Computed values

With r2SCAN+SOC, we obtain for Ge5N8Sn (No. 216) ((001) biaxial strain, ε∥ = +1.6%, ε⊥ = 0) a total energy per atom referenced to zero strain of 8.324 meV/atom and an average in-plane stress (tensile positive) of 7.646 GPa.

With PBEsol, we obtain for Al2AsGaP2 (No. 119) (under uniaxial strain of +3% in the [110] direction) a total energy per atom referenced to zero strain of 4.978 meV/atom and a uniaxial stress (tension positive) of 2.636 GPa.

With PBEsol, we obtain for CuF3 (No. 182) (biaxially strained by -3% in the (10-10) plane) a total energy per atom referenced to zero strain of 9.030 meV/atom and an average in-plane stress (tensile positive) of -4.512 GPa.

With GFN1-xTB (tight binding), we obtain for S3Se5W4 (No. 156) (biaxially strained by -1.2% in the (0001) plane) (remark: doubtful: it relaxed to a cell whose proportions differ from the given one's by over 8%) a total energy per atom referenced to zero strain of 3.566 meV/atom and an average in-plane stress (tensile positive) of -2.703 GPa.

Calculations on BeS (No. 136) (under uniaxial strain of -0.5% in the [001] direction) with r2SCAN yield a total energy per atom referenced to zero strain of 0.220 meV/atom and a uniaxial stress (tension positive) of -0.872 GPa.

With r2SCAN, we obtain for MoN2 (No. 187) (biaxially strained by +2.25% in the (0001) plane) a total energy per atom referenced to zero strain of 18.83 meV/atom and an average in-plane stress (tensile positive) of 13.79 GPa.

With PBEsol+SOC, we obtain for BaSrAg2P2 (P-3m1) (-3.6% biaxial strain in the (0001) plane) a total energy per atom referenced to zero strain of 30.27 meV/atom and an average in-plane stress (tensile positive) of -5.993 GPa.

Calculations on Al3As2P (No. 156) (ε = +2% along [1-100], all other strain components zero) with PET-OMAD-S (machine-learned potential) yield a total energy per atom referenced to zero strain of 3.493 meV/atom and a uniaxial stress (tension positive) of 2.527 GPa.

With PET-OMAD-S (machine-learned potential), we obtain for HfO4Zr (No. 115) ([001], [110] shear strain component = +1.5%) a total energy per atom referenced to zero strain of 0.308 meV/atom and a stress in shear of 0.552 GPa.

Calculations on Al2SiTe (I-42d) (+2.25% shear strain between [001] and [100]) with PBEsol yield a total energy per atom referenced to zero strain of 1.517 meV/atom and a stress in shear of 0.826 GPa.

With PBEsol, we obtain for Mg2Si (No. 225) (biaxially strained by -1.5% in the (110) plane) a total energy per atom referenced to zero strain of 4.075 meV/atom and an average in-plane stress (tensile positive) of -2.111 GPa.

Calculations on TeZn (under uniaxial strain of +0.8% in the [111] direction) with PBEsol yield a total energy per atom referenced to zero strain of 0.388 meV/atom and a uniaxial stress (tension positive) of 0.634 GPa.

Calculations on CsF6HgY (No. 149) (under uniaxial strain of -1% in the [0001] direction) with PBEsol yield a total energy per atom referenced to zero strain of 0.095 meV/atom and a uniaxial stress (tension positive) of -0.137 GPa.

Calculations on CdCu2O8V2Zn (No. 12) (biaxially strained by +3% in the (001) plane) with r2SCAN yield a total energy per atom referenced to zero strain of 11.62 meV/atom and an average in-plane stress (tensile positive) of 5.105 GPa.

Calculations on Ru2CoAl4 (R-3m) (-1% uniaxial strain along [11-20]) with PET-OMat-S (machine-learned potential) yield a total energy per atom referenced to zero strain of 0.752 meV/atom and a uniaxial stress (tension positive) of -1.646 GPa.

Calculations on Cd2HgZnTe4 (P3m1) (+4.5% shear strain between [0001] and [11-20]) with Stillinger-Weber (force field) yield a total energy per atom referenced to zero strain of 3.265 meV/atom and a stress in shear of 0.726 GPa.